Crystal & Space group & System & Functional & Remark & Result \\
\hline
wurtzite BeO & P63mc & Ru substituting for Be, 5.56% Ru & HLE17 & - & total magnetization of the cell 2 Bohr magnetons; maximum site-projected spin moment 1.612 Bohr magnetons \\
Rh5NiS8 & I-4m2 & neutral Rh vacancy (4-fold site), 28-atom cell & DFT-r2SCAN & - & DOS within ~0.4 eV of E$_F$ 0.644 states/eV per atom \\
CrNbP(10$\bar{1}$0) surface & P$\bar{6}$2m, No. 189 & film 5.5 angstroms in thickness & DFT-HSE06 & - & DOS within ~0.2 eV of E$_F$ 0.359 states/eV per atom; electron spin polarization in an energy window around E$_F$ 8.42 %; maximum site-projected spin moment 2.946 Bohr magnetons \\
Sr2Pt4Si3 & I-4m2 & (100) surface, 6.2 Å film & HSEsol & - & theoretical band-gap energy 0.00 eV \\
Sc4AsTe3Se & Cm & - & DFT-PBEsol & - & polycrystalline longitudinal sound velocity 4.464 km s⁻¹; polycrystalline shear wave velocity 2.640 km s⁻¹; Debye temperature from elastic constants 299.5 K \\
BiIrP(0 1 0) surface & P2$_1$/c, No. 14 & film 9.4 angstroms in thickness & DFT (LDA) & - & theoretical band-gap energy 0.00 eV \\
MnNi2Al3 & - & (110) film, about 8 Å thick & DFT-PBEsol & - & vacuum work function 4.75 eV \\
wurtzite BP & P6$_3$mc, No. 186 & Pd replacing B (Pd$_{\mathrm{B}}$), 1/36 substitution & DFT-HSE06 & doubtful: it includes the strain energy of another functional's geometry & ΔE$_{sub}$ 3.81 eV \\
Pb$_3$Si$_4$Zn$_5$ & P$\bar{4}$3m, No. 215 & - & DFT-r2SCAN & - & DOS within ~0.4 eV of E$_F$ 0.327 states/eV per atom \\
SrPtPdO6 & P312 & (11-20) surface, 5.2 Å film & DFT-r2SCAN & - & conduction band minimum below the vacuum level 5.88 eV \\
PbNbO3 & Pm-3m & neutral O vacancy, 40-atom cell, from the pure elements & DFT-PBEsol & - & defect formation enthalpy ΔH$_f$ 4.45 eV \\
Li$_2$MgS$_4$Si & I$\bar{4}$2m, No. 121 & - & DFT-HSE06 & - & theoretical band-gap energy 4.33 eV \\
Na2ZrTeO6 & R-3 & (11-20) surface, 8.3 Å film & DFT-PBEsol & - & valence band maximum below the vacuum level 6.53 eV \\
Ir$_3$Ti$_5$ & P4/mmm, No. 123 & - & DFT-HSE06 & - & DOS within ~0.4 eV of E$_F$ 0.376 states/eV per atom \\
Sr2Ni3 & P-3m1 & (10-10) surface, 14.0 Å film & SG4 & - & DOS within ~0.2 eV of E$_F$ 1.127 states/eV per atom \\
RhPt3 & Pm-3m & (111) surface, 4.5 Å film & v2-sregTM & doubtful & DOS within ~0.2 eV of E$_F$ 2.112 states/eV per atom \\
Cu$_8$Fe(0 0 1) surface & I4/mmm, No. 139 & film 5.3 angstroms in thickness & DFT-PBEsol & not the ground state & magnetic moment 0.32 μB/atom \\
AlTe$_2$Zr$_6$ & P31m, No. 157 & - & HISS & - & DOS within ~0.4 eV of E$_F$ 0.562 states/eV per atom \\
La$_2$O$_9$SiTi$_2$ & C2/m, No. 12 & Cd replacing Ti (Cd$_{\mathrm{Ti}}$) (site 1 of 2), 1/4 substitution & r2SCAN+rVV10 & - & total magnetization of the cell 1.997 Bohr magnetons; maximum site-projected spin moment 0.369 Bohr magnetons \\
BaGaIrO$_6$ & P312, No. 149 & neutral vacancy on the O sublattice (V$_{\mathrm{O}}$), 27-atom supercell, referenced to the pure elements & SevenNet-0 (machine-learned potential) & - & defect formation enthalpy ΔH$_f$ 0.32 eV \\
HfO$_6$Pt$_2$ & P$\bar{3}$1m, No. 162 & - & r2SCAN+D3(BJ) & - & formation energy from the elements -1.62 eV atom⁻¹ \\
FeNi$_3$(1 0 0) surface & P4/nmm, No. 129 & film 3.7 angstroms in thickness & r2SCAN+rVV10 & - & DOS within ~0.2 eV of E$_F$ 0.832 states/eV per atom; electron spin polarization in an energy window around E$_F$ -64.96 %; maximum site-projected spin moment 3.073 Bohr magnetons \\
Co$_3$Ga$_4$Mn(1 1 0) surface & P4/mmm, No. 123 & film 3.9 angstroms in thickness & DFT-r2SCAN & - & surface energy 1.35 J/m^2 \\
HgIn$_2$Se$_2$Te$_2$ & C2, No. 5 & Ga replacing In (Ga$_{\mathrm{In}}$) (site 1 of 2), 1/10 substitution & PBEsol+D3 & doubtful: it includes the strain energy of another functional's geometry & ΔE$_{sub}$ -0.15 eV \\